Computed values

[r²SCAN] Hf10ZrTiSn4Ge2 (space group Imm2): average distance from Ti to its 12 nearest neighbors = 3.076 angstrom
[r²SCAN] Cu8TiPt2 (space group Cm): average distance from Ti to its 12 nearest neighbors = 2.620 angstrom, average distance from Pt to its 12 nearest neighbors = 2.619 angstrom